Simulation summary

Q: What does HSE06 with spin-orbit coupling where it matters, at 300 K give for mullite-type PbAlO(BO3)?
A: The density-of-states mass of the electrons in HSE06 is 3.22 mₑ.

Task: estimate the HSE06 with spin-orbit coupling where it matters, at 300 K result for MgAl2GeN4 (space group I-42m).
Answer: density-of-states mass of the electrons in HSE06 0.87 mₑ

Q: What does HSE06 with spin-orbit coupling where it matters, at 300 K give for Ba3In2O5F2 (space group I4/mmm, #139)?
A: The density-of-states mass of the electrons in HSE06 is 0.40 mₑ.

Q: What does HSE06 with spin-orbit coupling where it matters, at 300 K give for SmAgO2 (space group R-3m) (remark: without spin-orbit coupling)?
A: The density-of-states mass of the electrons in HSE06 is 0.63 mₑ.

Task: estimate the HSE06 with spin-orbit coupling where it matters, at 300 K result for HoSc(BO3)2 (space group R-3, #148) (remark: without spin-orbit coupling).
Answer: density-of-states mass of the electrons in HSE06 3.35 mₑ

Task: estimate the HSE06 with spin-orbit coupling where it matters, at 300 K result for CaGe4O9 (space group P321, #150) (carriers: electrons).
Answer: density-of-states mass of the electrons in HSE06 0.38 mₑ

Q: What does HSE06 with spin-orbit coupling where it matters, at 300 K give for SrSeO3 (space group P21/m)?
A: The density-of-states mass of the electrons in HSE06 is 2.85 mₑ.

Task: estimate the HSE06 with spin-orbit coupling where it matters, at 300 K result for Ag2CdSiO4 (space group I-4, #82).
Answer: density-of-states mass of the electrons in HSE06 0.35 mₑ

Task: estimate the HSE06 with spin-orbit coupling where it matters, at 300 K result for CaB2C2 (space group I4/mcm, #140).
Answer: density-of-states mass of the electrons in HSE06 1.00 mₑ

Task: estimate the HSE06 with spin-orbit coupling where it matters, at 300 K result for Mg4TeO7 (space group F-43m, #216).
Answer: density-of-states mass of the electrons in HSE06 0.33 mₑ

Task: estimate the HSE06 with spin-orbit coupling where it matters, at 300 K result for the strontium gallium oxide Sr3Ga2O6 (space group I4/mmm, #139).
Answer: density-of-states mass of the electrons in HSE06 0.43 mₑ

Q: What does HSE06 with spin-orbit coupling where it matters, at 300 K give for PrInO3 (space group Pnma) (remark: without spin-orbit coupling)?
A: The density-of-states mass of the electrons in HSE06 is 0.39 mₑ.

Q: What does HSE06 with spin-orbit coupling where it matters, at 300 K give for olivine-type Cd2GeO4?
A: The density-of-states mass of the electrons in HSE06 is 0.28 mₑ.

Task: estimate the HSE06 with spin-orbit coupling where it matters, at 300 K result for Zr3O3N2 (space group Cmcm).
Answer: density-of-states mass of the electrons in HSE06 1.57 mₑ

Task: estimate the HSE06 with spin-orbit coupling where it matters, at 300 K result for CaCN2 (space group R-3m, #166).
Answer: density-of-states mass of the electrons in HSE06 0.62 mₑ

Q: What does HSE06 with spin-orbit coupling where it matters, at 300 K give for mullite-type Bi2Ga4O9?
A: The density-of-states mass of the electrons in HSE06 is 0.79 mₑ.

Task: estimate the HSE06 with spin-orbit coupling where it matters, at 300 K result for Zn2PN3 (space group Cmc21).
Answer: density-of-states mass of the electrons in HSE06 0.34 mₑ

Task: estimate the HSE06 with spin-orbit coupling where it matters, at 300 K result for Ba8Zr3Sb4O24 (space group I4/mmm).
Answer: density-of-states mass of the electrons in HSE06 0.62 mₑ

Task: estimate the HSE06 with spin-orbit coupling where it matters, at 300 K result for the hafnium tin oxide HfSnO4 (space group P2/c, #13) (carriers: electrons).
Answer: density-of-states mass of the electrons in HSE06 0.48 mₑ

Task: estimate the HSE06 with spin-orbit coupling where it matters, at 300 K result for the magnesium tantalum nitride Mg2TaN3 (space group Cmc21, #36).
Answer: density-of-states mass of the electrons in HSE06 1.18 mₑ

Task: estimate the HSE06 with spin-orbit coupling where it matters, at 300 K result for HgSiN2 (space group Pna21, #33).
Answer: density-of-states mass of the electrons in HSE06 0.32 mₑ

Q: What does HSE06 with spin-orbit coupling where it matters, at 300 K give for Ruddlesden–Popper Sr3Ti2O7 (space group I4/mmm, #139)?
A: The density-of-states mass of the electrons in HSE06 is 1.41 mₑ.

Task: estimate the HSE06 with spin-orbit coupling where it matters, at 300 K result for the calcium chromium nitride Ca3CrN4 (space group Pmn21, #31).
Answer: density-of-states mass of the electrons in HSE06 4.73 mₑ

Task: estimate the HSE06 with spin-orbit coupling where it matters, at 300 K result for Be2PN3 (space group Cmc21, #36).
Answer: density-of-states mass of the electrons in HSE06 0.56 mₑ

Q: What does HSE06 with spin-orbit coupling where it matters, at 300 K give for Ruddlesden-Popper SrHo2Al2O7 (remark: without spin-orbit coupling)?
A: The density-of-states mass of the electrons in HSE06 is 0.56 mₑ.

Q: What does HSE06 with spin-orbit coupling where it matters, at 300 K give for BaTe2O6 (space group Cmcm, #63)?
A: The density-of-states mass of the electrons in HSE06 is 1.13 mₑ.

Task: estimate the HSE06 with spin-orbit coupling where it matters, at 300 K result for TlSrVO4 (space group P212121).
Answer: density-of-states mass of the electrons in HSE06 2.29 mₑ

Q: What does HSE06 with spin-orbit coupling where it matters, at 300 K give for CaFe2O4-type BaLa2O4?
A: The density-of-states mass of the electrons in HSE06 is 0.83 mₑ.

Q: What does HSE06 with spin-orbit coupling where it matters, at 300 K give for thortveitite-type In2Ge2O7 (space group C2/m)?
A: The density-of-states mass of the electrons in HSE06 is 0.28 mₑ.

Task: estimate the HSE06 with spin-orbit coupling where it matters, at 300 K result for YBi15O24 (space group Pm).
Answer: density-of-states mass of the electrons in HSE06 0.37 mₑ

Q: What does HSE06 with spin-orbit coupling where it matters, at 300 K give for chalcopyrite MgSiAs2 (space group I-42d) (carriers: electrons)?
A: The density-of-states mass of the electrons in HSE06 is 0.34 mₑ.

Task: estimate the HSE06 with spin-orbit coupling where it matters, at 300 K result for the zinc tantalum nitride Zn2TaN3 (space group Cmc21, #36).
Answer: density-of-states mass of the electrons in HSE06 0.87 mₑ